DFT results

formula & space group & system & theory & result \\
\hline
MgAgSn & I4/mmm & - & BEEF-vdW & density of states within about 0.4 eV of the Fermi level 0.370 states/eV per atom \\
Pd$_6$Ag$_2$B & Fm$\bar{3}$m & (111) surface plane, 13.9 Å thick film & DFT-PBEsol & density of states within about 0.2 eV of the Fermi level 0.541 states/eV per atom \\
TaAu5 & P-62m & (10-10) surface, 8.5 Å film & DFT-PBEsol & surface energy 1.51 J/m² \\
Mg2HgZnTe4 & P3m1 & (11-20) surface, 6.7 Å film & DFT-HSE06 & electron affinity 3.34 eV \\